Computed values

At the DFT-HSE06 level, the complex formed by hydrogen at an interstitial site and substitutional niobium on the tungsten site in 2H-WSe<sub>2</sub> [#194] (2H polytype, experimental lattice, charge 0, C2v symmetry) shows a ⟨d(H–W)⟩ over 2 W neighbors of the defect H of 1.892 Å.